First-principles data

With PBEsol, we obtain for SrThF6 (space group R-3) a Hill shear modulus of 16.61 GPa, a modulus of elasticity (Hill average) of 44.50 GPa, a c$_{11}$ of 70.07 GPa, a c$_{12}$ of 25.39 GPa and a c$_{13}$ of 43.13 GPa.
With PBEsol, we obtain for arsenopyrite FeAsS (P = 1.5 GPa) a Hill shear modulus of 133.0 GPa, a modulus of elasticity (Hill average) of 317.2 GPa, a ν$_H$ of 0.193, a polycrystalline longitudinal sound velocity of 7.303 km s⁻¹ and a polycrystalline transverse sound velocity of 4.506 km s⁻¹.